Simulation summary

When Cu substituting for Ta (CuTa) in C15 Be2Ta (1 in 8) is calculated with r²SCAN+SOC, the density of states within about 0.4 eV of the Fermi level is 0.497 states/eV per atom.
When Rh2O3(II)-type In2O3 is calculated with PBE0@PBE, the theoretical band gap is 3.16 eV. In experiments on In2O3 (bixbyite, Ia-3), the band gap is 2.9 eV.
We ran PBE+D3(BJ) on HfSe3TeZr (space group P2_1/m, no. 11) and found that its theoretical band gap is 0.00 eV.
We ran DFT (r2SCAN) on the (100) surface of TiFeB2 (space group Pmn21) (9.1 Å film) (remark: not the ground state) and found that its density of states within about 0.2 eV of the Fermi level is 0.490 states/eV per atom, its spin polarisation near the Fermi level is 1.84 % and its largest spin moment on one atom is 1.985 μB.
When the (100) surface plane of FeNi4 (space group C2/m, no. 12) (7.2 Å film) is calculated with DFT (PBE), the mean distance to the nearest neighbour is 2.436 Å, the distance between the film's outermost nuclei is 6.260 Å and the shortest distance between two atoms is 2.417 Å.
When W substituting for Ti (WTi) in Co4CrTi (space group F-43m, no. 216) (1 in 4) is calculated with DFT (PBE), the substitution energy is 1.02 eV.
We ran mBJ on N substituting for O (site 2 of 2) in BaSrTi2O6 (space group I4mm) (8.33% N) (remark: doubtful) and found that its theoretical widest gap near the Fermi level is 1.525 eV. Experimentally, Ba0.5Sr0.5TiO3 (alloy, Pm-3m) has an optical gap of 3.96 eV (film).
When WMoO6 (space group Pm) is calculated with DFT (PBE) (remark: doubtful), the hole mass (harmonic mean over directions) is 1.753 m_e.
When the (11-20) surface plane of AlN3ScY (space group P3m1, no. 156) (8.0 Å film) is calculated with PET-OMat-S (machine-learned potential), the surface energy is 1.96 J/m2.
When the (11-20) surface of InGa4As5 (space group R3m) (6.1 Å film) is calculated with DFT (r2SCAN), the ionization potential is 5.20 eV.
When the (11-20) surface plane of C2SiTi (space group R3m, no. 160) (4.8 Å film) is calculated with DFT-LDA (remark: doubtful: the gap is so narrow that the bands may be crossed or inverted), the theoretical smallest direct gap is 0.169 eV.
We ran PET-MAD-S 1.6 (machine-learned potential) on GePd2Si3W3 (space group Fmm2, no. 42) (remark: doubtful: it relaxed to a cell whose proportions differ from the given one's by over 8%) and found that its bulk modulus is 207 GPa.